Relaxed structures from a DFT study of interstitial H at the perfect screw dislocation in SiC (F-43m)

They can include metastable forms and reference structures, such as a clean host or a free molecule. Learned potentials proposed many of the starting structures, and made any amorphous part.

The defect in the dipole's cell (C288HSi288, charge +1), relaxed in r2SCAN:
577
Lattice="16.3671 -15.1168 1.5399 15.8743 15.1168 -1.5401 0 0 12.3218" pbc="T T T"
Si 23.156 7.872 -0.753
C 10.643 7.187 -0.563
C 21.362 7.275 -0.598
Si 10.643 5.303 -0.517
Si 12.423 7.829 -0.459
Si 19.551 10.427 -0.462
C 14.234 4.709 -0.383
C 19.58 4.765 -0.449
Si 16.007 5.36 -0.381
C 16 7.246 -0.411
Si 17.778 7.895 -0.443
C 12.421 9.716 -0.427
C 17.771 9.781 -0.398
Si 14.195 10.367 -0.359
Si 14.258 2.823 -0.276
C 14.175 12.253 -0.246
Si 15.938 12.912 -0.218
C 10.922 -0.393 0.047
Si 26.049 0.265 0.046
Si 31.339 0.308 0.021
C 15.88 14.798 -0.025
Si 4.423 0.369 0.069
C 19.777 -2.797 0.315
Si 10.877 -2.28 0.295
C 4.374 2.249 0.299
Si 27.705 2.797 0.331
Si 21.55 -2.155 0.383
C 25.922 2.142 0.429
C 9.128 -2.991 0.523
Si 6.147 2.867 0.505
Si 9.096 -4.817 0.599
C 6.143 4.753 0.585
C 23.409 -5.349 0.677
Si 24.07 5.345 0.684
C 24.067 7.228 0.732
C 7.286 -5.363 0.839
Si 7.938 5.334 0.819
C 7.946 7.223 0.777
Si 25.21 -4.785 0.944
C 22.264 4.777 0.903
Si 9.745 7.808 0.943
Si 22.234 2.927 0.964
Si 20.461 7.911 0.979
C 20.461 9.799 1.032
C 25.211 -2.903 1.053
Si 5.423 -2.136 1.144
C 8.27 -0.463 1.121
C 9.804 2.143 1.075
C 11.552 4.681 1.068
Si 13.33 5.326 1.133
Si 18.678 5.39 1.101
C 13.323 7.212 1.098
C 18.679 7.273 1.079
Si 15.1 7.862 1.132
Si 11.528 10.33 1.108
C 3.651 -2.799 1.201
Si 26.98 -2.268 1.249
C 20.483 2.264 1.2
Si 11.574 2.794 1.177
C 16.906 4.739 1.167
C 15.092 9.748 1.171
Si 16.866 10.399 1.17
C 15.16 2.195 1.301
Si 16.921 2.855 1.272
C 16.839 12.285 1.286
Si 20.478 0.388 1.447
C 26.929 -0.379 1.538
C 18.759 -0.286 1.534
Si 9.946 0.265 1.461
Si 15.219 0.309 1.505
C 13.47 -0.35 1.554
C 5.318 -0.256 1.577
Si 1.754 0.341 1.55
Si 28.694 0.28 1.58
Si 13.517 -2.235 1.746
C 15.41 -12.921 1.75
Si 17.178 -12.265 1.773
C 17.086 -2.829 1.769
Si 18.848 -2.174 1.786
C 28.613 2.166 1.817
Si 3.476 2.875 1.842
C 17.156 -10.378 1.879
Si 13.582 -9.788 1.916
Si 18.932 -9.733 1.942
Si 15.349 -7.255 1.919
C 15.338 -5.368 1.883
Si 17.113 -4.719 1.883
C 11.755 -2.889 1.851
C 11.8 -10.433 1.981
C 13.57 -7.902 1.954
C 18.927 -7.844 1.968
C 20.709 -5.315 2.02
Si 11.765 -4.772 1.957
Si 8.181 -2.249 2.009
Si 9.987 -7.285 2.118
Si 20.71 -7.209 2.067
C 9.986 -5.408 2.119
C 22.512 -2.79 2.06
Si 6.998 0.444 2.107
C 7.053 2.308 2.098
Si 25.013 2.799 2.076
Si 22.503 -4.704 2.152
C 24.978 4.685 2.156
Si 23.157 7.88 2.326
Si 6.378 -4.694 2.442
C 23.185 2.248 2.414
C 8.859 4.693 2.432
C 26.121 -5.439 2.493
C 6.386 -2.794 2.538
Si 8.859 2.802 2.496
Si 21.356 5.399 2.481
C 10.644 7.19 2.524
C 21.363 7.276 2.482
Si 24.318 -2.282 2.591
C 19.578 4.766 2.632
Si 10.647 5.306 2.567
Si 12.424 7.829 2.625
Si 17.775 7.893 2.638
Si 19.548 10.422 2.618
Si 19.575 2.889 2.738
C 14.23 4.704 2.699
Si 16.003 5.357 2.701
C 15.998 7.243 2.671
C 12.421 9.715 2.659
C 17.769 9.778 2.683
Si 14.195 10.366 2.724
C 27.893 -2.901 2.764
Si 2.73 -2.174 2.808
Si 23.07 0.458 2.759
C 12.479 2.16 2.781
C 17.819 2.23 2.832
Si 14.25 2.816 2.806
C 14.175 12.253 2.84
Si 29.654 -2.24 2.858
Si 15.938 12.912 2.867
C 21.424 -0.266 3.032
Si 12.53 0.279 3.044
Si 17.855 0.344 3.033
C 10.73 -0.376 3.133
C 29.619 -0.352 3.059
C 2.632 -0.291 3.058
C 16.118 -0.32 3.071
Si 31.363 0.309 3.093
Si 4.367 0.36 3.142
C 15.881 14.798 3.065
Si 26.101 0.266 3.162
C 18.077 -12.89 3.291
Si 14.512 -12.296 3.327
C 14.418 -2.865 3.302
Si 16.177 -2.207 3.271
C 14.482 -10.409 3.433
Si 16.259 -9.759 3.428
C 18.017 -5.337 3.45
Si 14.439 -4.751 3.414
C 19.77 -2.8 3.394
Si 10.834 -2.252 3.375
C 4.373 2.251 3.38
Si 27.709 2.799 3.418
C 19.829 -10.357 3.489
C 16.247 -7.872 3.461
Si 12.672 -7.284 3.512
Si 18.026 -7.227 3.491
C 12.666 -5.4 3.483
Si 19.796 -4.698 3.514
Si 21.543 -2.167 3.468
C 24.418 -0.478 3.505
C 25.929 2.143 3.516
Si 10.899 -9.806 3.566
Si 21.609 -9.729 3.63
C 10.889 -7.927 3.614
C 21.609 -7.846 3.639
C 9.046 -2.82 3.599
Si 6.137 2.923 3.596
Si 9.066 -4.743 3.677
C 6.139 4.783 3.672
Si 23.403 -7.255 3.8
C 23.41 -5.368 3.753
Si 24.065 5.341 3.762
C 24.063 7.226 3.809
C 7.281 -5.347 3.919
Si 7.942 5.341 3.901
C 7.946 7.228 3.859
Si 25.225 -4.835 4
C 22.265 4.748 3.973
Si 9.743 7.816 4.032
C 25.257 -3.001 4.079
Si 22.233 2.879 4.067
Si 20.457 7.908 4.059
C 20.454 9.791 4.113
Si 5.423 -2.157 4.223
C 9.784 2.116 4.178
C 11.546 4.672 4.153
C 16.905 4.738 4.248
Si 13.327 5.322 4.216
Si 18.676 5.389 4.183
C 13.321 7.21 4.181
C 18.676 7.271 4.16
Si 15.099 7.861 4.214
Si 11.524 10.331 4.195
C 3.65 -2.809 4.281
Si 27.011 -2.29 4.312
C 20.475 2.243 4.274
Si 11.564 2.779 4.267
C 15.092 9.747 4.254
Si 16.867 10.4 4.252
C 15.159 2.194 4.38
Si 16.919 2.854 4.353
C 16.841 12.287 4.369
Si 20.488 0.362 4.528
C 13.467 -0.354 4.603
C 27.053 -0.398 4.573
C 5.259 -0.29 4.635
C 18.749 -0.289 4.6
Si 1.758 0.341 4.644
Si 15.213 0.307 4.568
Si 28.753 0.276 4.644
Si 6.979 0.418 4.624
Si 9.899 0.241 4.72
C 15.416 -12.921 4.83
C 17.08 -2.832 4.85
Si 13.512 -2.24 4.815
Si 17.182 -12.266 4.853
C 11.749 -2.896 4.908
Si 18.841 -2.176 4.865
C 28.623 2.162 4.895
Si 3.477 2.876 4.926
C 17.157 -10.38 4.959
Si 13.582 -9.787 4.999
Si 18.933 -9.736 5.022
C 13.569 -7.902 5.037
C 18.925 -7.85 5.048
Si 15.348 -7.255 5.001
C 15.336 -5.369 4.965
Si 11.762 -4.777 5.025
Si 17.11 -4.721 4.964
C 11.801 -10.432 5.066
Si 20.707 -7.22 5.145
C 20.7 -5.332 5.097
C 22.489 -2.835 5.112
Si 9.984 -7.288 5.181
C 9.982 -5.41 5.168
Si 22.49 -4.726 5.223
C 24.389 -0.487 5.179
C 7.043 2.24 5.157
Si 24.966 2.803 5.168
C 24.97 4.693 5.236
Si 8.174 -2.301 5.266
Si 23.155 7.872 5.406
Si 6.368 -4.708 5.53
Si 24.299 -2.327 5.492
C 23.152 2.251 5.538
C 8.85 4.69 5.512
C 26.114 -5.425 5.586
C 6.368 -2.822 5.64
C 8.263 -0.471 5.608
Si 8.839 2.796 5.575
Si 10.642 5.305 5.649
Si 21.354 5.398 5.556
C 10.64 7.192 5.606
C 21.361 7.273 5.556
C 19.579 4.76 5.71
Si 12.422 7.83 5.707
Si 17.778 7.895 5.719
C 12.418 9.716 5.742
Si 19.551 10.427 5.699
Si 19.579 2.88 5.816
C 14.235 4.708 5.78
Si 16.007 5.36 5.782
C 16.001 7.245 5.752
C 17.771 9.781 5.765
Si 14.192 10.366 5.806
C 27.884 -2.902 5.853
Si 2.734 -2.168 5.89
Si 29.647 -2.241 5.945
C 12.498 2.163 5.863
C 17.819 2.226 5.913
Si 14.258 2.822 5.887
C 14.17 12.252 5.923
Si 15.934 12.911 5.948
C 2.661 -0.285 6.147
C 21.338 -0.31 6.076
Si 26.039 0.241 6.053
Si 12.614 0.279 6.123
Si 17.85 0.34 6.106
Si 23.047 0.435 6.071
C 15.875 14.797 6.147
C 10.922 -0.393 6.209
C 29.611 -0.355 6.155
C 16.103 -0.32 6.152
Si 31.354 0.307 6.184
Si 4.423 0.37 6.233
C 18.078 -12.889 6.374
Si 14.516 -12.294 6.407
C 14.408 -2.862 6.383
Si 16.171 -2.207 6.351
C 14.484 -10.409 6.513
Si 16.259 -9.76 6.509
C 16.247 -7.874 6.541
C 18.013 -5.343 6.53
Si 14.434 -4.749 6.495
C 19.76 -2.816 6.469
Si 10.876 -2.28 6.457
Si 21.527 -2.172 6.517
C 4.375 2.25 6.461
Si 27.69 2.783 6.487
C 19.829 -10.356 6.572
Si 10.891 -9.801 6.647
Si 12.667 -7.28 6.593
Si 18.025 -7.23 6.571
C 12.658 -5.394 6.564
Si 19.791 -4.706 6.592
C 25.898 2.117 6.573
Si 21.608 -9.721 6.721
C 10.881 -7.913 6.694
C 21.609 -7.839 6.724
C 9.128 -2.991 6.683
Si 6.148 2.869 6.667
C 6.144 4.756 6.747
C 23.403 -5.354 6.832
Si 9.096 -4.817 6.76
Si 24.065 5.354 6.846
Si 23.403 -7.246 6.883
C 7.943 7.232 6.939
C 24.066 7.236 6.893
C 7.285 -5.363 6.998
Si 7.939 5.34 6.981
Si 25.197 -4.768 7.07
C 25.189 -2.868 7.125
Si 22.252 2.938 7.121
C 22.259 4.791 7.058
Si 9.735 7.835 7.104
Si 20.463 7.91 7.139
C 9.804 2.144 7.237
C 11.552 4.684 7.231
C 18.68 7.272 7.239
C 20.462 9.798 7.191
Si 5.423 -2.135 7.306
C 8.271 -0.462 7.282
Si 11.574 2.795 7.34
C 16.908 4.738 7.329
Si 13.33 5.327 7.296
Si 18.681 5.388 7.262
C 13.323 7.214 7.262
Si 15.1 7.862 7.294
C 15.091 9.748 7.335
Si 11.514 10.348 7.269
Si 16.865 10.399 7.332
C 3.651 -2.799 7.364
Si 26.969 -2.258 7.38
C 20.492 2.25 7.351
Si 16.923 2.853 7.435
C 16.837 12.284 7.45
C 15.161 2.194 7.464
C 26.898 -0.376 7.614
Si 9.947 0.266 7.623
Si 20.466 0.357 7.583
C 13.471 -0.351 7.718
C 5.319 -0.256 7.74
C 18.739 -0.294 7.685
Si 1.751 0.34 7.717
Si 15.218 0.308 7.67
Si 28.675 0.279 7.705
C 15.414 -12.922 7.912
Si 17.18 -12.265 7.935
C 17.082 -2.834 7.928
Si 13.517 -2.236 7.909
Si 18.844 -2.179 7.943
C 17.156 -10.379 8.04
C 15.336 -5.37 8.044
Si 17.11 -4.722 8.043
C 11.755 -2.888 8.013
C 28.603 2.162 7.971
Si 3.476 2.876 8.004
C 11.793 -10.441 8.14
Si 13.578 -9.793 8.076
Si 18.932 -9.734 8.103
C 13.567 -7.905 8.115
C 18.926 -7.846 8.129
Si 15.347 -7.257 8.08
Si 11.765 -4.772 8.118
Si 20.708 -7.212 8.227
C 20.703 -5.322 8.178
C 22.498 -2.807 8.195
Si 8.182 -2.249 8.17
Si 24.984 2.817 8.245
Si 9.987 -7.283 8.279
C 9.987 -5.406 8.281
Si 22.492 -4.707 8.305
Si 6.998 0.445 8.268
C 7.054 2.309 8.259
C 24.982 4.703 8.313
Si 23.067 0.489 8.448
Si 23.158 7.883 8.488
Si 6.379 -4.694 8.602
C 23.176 2.331 8.615
C 8.859 4.698 8.593
Si 21.36 5.405 8.644
C 21.364 7.282 8.644
C 26.098 -5.392 8.652
C 6.387 -2.794 8.699
Si 24.301 -2.292 8.65
Si 8.859 2.805 8.657
Si 10.645 5.315 8.726
C 10.638 7.206 8.681
C 19.583 4.765 8.791
C 16 7.242 8.831
Si 12.421 7.838 8.784
Si 17.777 7.892 8.799
C 12.413 9.726 8.817
C 17.77 9.777 8.843
Si 19.55 10.421 8.779
C 27.86 -2.882 8.924
C 12.48 2.16 8.942
Si 19.588 2.884 8.89
C 14.231 4.704 8.86
Si 16.006 5.357 8.861
Si 14.189 10.371 8.884
Si 2.729 -2.175 8.97
Si 29.63 -2.235 9.02
C 17.828 2.228 8.993
Si 14.252 2.816 8.968
C 14.163 12.258 8.999
Si 15.93 12.913 9.027
C 24.405 -0.502 9.129
C 21.446 -0.244 9.149
C 2.63 -0.292 9.222
C 16.125 -0.32 9.237
C 29.57 -0.349 9.22
Si 12.532 0.279 9.206
Si 17.864 0.343 9.193
C 15.865 14.798 9.225
C 10.731 -0.376 9.295
Si 26.068 0.264 9.252
Si 31.335 0.308 9.256
Si 4.366 0.36 9.304
Si 16.181 -2.206 9.433
C 18.076 -12.89 9.454
Si 14.505 -12.298 9.484
C 14.421 -2.865 9.464
C 19.779 -2.794 9.549
Si 10.835 -2.251 9.537
C 4.372 2.251 9.542
C 14.479 -10.411 9.593
Si 16.257 -9.76 9.589
C 16.247 -7.872 9.622
C 12.668 -5.399 9.644
C 18.019 -5.334 9.61
Si 14.44 -4.75 9.575
Si 21.554 -2.132 9.596
Si 27.698 2.796 9.573
C 19.829 -10.355 9.651
Si 10.898 -9.802 9.725
Si 12.673 -7.282 9.673
Si 18.027 -7.225 9.652
Si 19.8 -4.691 9.673
C 25.918 2.14 9.664
Si 21.609 -9.725 9.792
C 10.892 -7.922 9.774
C 21.609 -7.841 9.801
Si 9.067 -4.741 9.838
C 9.047 -2.819 9.76
Si 6.137 2.924 9.757
C 6.14 4.785 9.833
C 23.403 -5.35 9.916
Si 24.065 5.347 9.923
Si 23.401 -7.242 9.963
C 7.945 7.235 10.019
C 24.066 7.231 9.971
C 7.282 -5.344 10.081
C 22.265 4.769 10.146
Si 7.942 5.346 10.061
Si 25.203 -4.78 10.174
H 24.128 -0.534 10.189
Si 22.26 2.899 10.191
Si 9.739 7.83 10.19
Si 20.459 7.909 10.222
C 25.203 -2.915 10.263
C 9.785 2.117 10.338
C 11.546 4.674 10.309
Si 18.68 5.388 10.341
C 13.321 7.212 10.337
C 18.678 7.27 10.32
C 20.455 9.791 10.275
C 3.651 -2.81 10.441
Si 5.424 -2.157 10.384
C 20.494 2.264 10.433
Si 11.564 2.78 10.426
C 16.908 4.738 10.409
Si 13.327 5.323 10.374
Si 15.1 7.862 10.372
C 15.092 9.749 10.411
Si 11.518 10.344 10.355
Si 16.867 10.4 10.41
Si 26.97 -2.263 10.482
C 15.163 2.195 10.541
Si 16.924 2.854 10.512
C 16.841 12.288 10.525
Si 20.523 0.391 10.642
Si 15.219 0.308 10.731
C 13.472 -0.353 10.765
C 26.946 -0.377 10.755
C 5.26 -0.291 10.796
C 18.782 -0.282 10.764
Si 1.749 0.34 10.804
Si 28.69 0.279 10.812
Si 6.979 0.418 10.784
Si 9.9 0.241 10.881
C 15.407 -12.922 10.99
Si 17.177 -12.267 11.013
C 17.092 -2.826 11.012
Si 13.515 -2.238 10.976
Si 18.858 -2.169 11.023
C 17.156 -10.379 11.12
C 15.34 -5.366 11.126
Si 17.116 -4.716 11.125
C 11.752 -2.894 11.07
C 28.611 2.166 11.055
Si 3.475 2.876 11.087
C 11.799 -10.433 11.224
Si 13.581 -9.788 11.159
Si 18.932 -9.734 11.183
C 13.571 -7.901 11.198
C 18.927 -7.846 11.209
Si 15.35 -7.254 11.162
Si 11.764 -4.776 11.186
Si 9.986 -7.285 11.341
Si 20.71 -7.212 11.307
C 9.984 -5.407 11.33
C 20.705 -5.319 11.26
C 22.498 -2.797 11.291
C 7.043 2.24 11.317
Si 24.994 2.799 11.32
Si 22.494 -4.701 11.388
Si 8.175 -2.3 11.427
C 24.976 4.69 11.395
C 26.106 -5.404 11.748
Si 6.369 -4.708 11.692
C 23.165 2.275 11.697
Si 8.839 2.796 11.734
C 8.85 4.689 11.671
Si 21.358 5.401 11.718
C 6.368 -2.822 11.802
Si 24.293 -2.299 11.789
C 8.263 -0.471 11.768
C 27.869 -2.887 12.015
Si 2.734 -2.169 12.048
C 12.498 2.163 12.022
Si 19.582 2.887 11.97
Si 29.635 -2.236 12.105
Si 23.009 0.512 12.121
C 17.825 2.229 12.073
C 24.392 -0.495 12.221
C 2.66 -0.285 12.304
C 16.116 -0.317 12.314
C 21.379 -0.262 12.283
C 29.582 -0.35 12.316
Si 12.615 0.279 12.282
Si 17.868 0.345 12.267
C 18.074 -12.89 12.534
C 14.413 -2.859 12.544
Si 16.177 -2.204 12.511
Si 14.509 -12.296 12.566
C 14.482 -10.409 12.673
C 19.829 -10.355 12.732
Si 16.259 -9.759 12.669
C 16.249 -7.872 12.702
Si 18.028 -7.225 12.732
C 12.66 -5.392 12.724
C 18.02 -5.335 12.692
Si 14.437 -4.746 12.655
Si 10.895 -9.799 12.806
Si 12.67 -7.278 12.753
Si 19.8 -4.694 12.755
Si 21.608 -9.72 12.881
C 10.884 -7.911 12.855
C 21.61 -7.837 12.885
Si 23.404 -7.243 13.045
